Simulation summary

Formula & Symmetry & System & Functional & E_sol(Cu_Hf) [eV] & Enthalpy of solution of Cu substituting for Hf at the solubility limit [eV] & Volume change per Cu atom substituting for Hf [Å3] & Solute–vacancy binding energy of Cu substituting for Hf [eV] \\
\hline
tetragonal Hf3Ge2 & P4/mbm, tetragonal & dilute Cu dopant & r2SCAN & 1.17 & 1.28 & -6.5 & 0.64 \\